DFT results

HSE06 on r2SCAN geometries gives an O atom (bonded to 2 In and 1 Ga; 3.79 Å from the defect) at an O vacancy holding two H (charge +2; as one H on metal and a hydroxyl; the missing O was bonded to 3 In; nearest metals In at 2.0 Å, In at 2.1 Å, In at 2.3 Å, Zn at 3.1 Å and In at 3.2 Å) in InGaZnO<sub>4</sub> (amorphous) (remark: such values missed their lab check; a learned potential made the glass) a ¹⁷O quadrupole coupling constant (C_Q) of 6.13 MHz.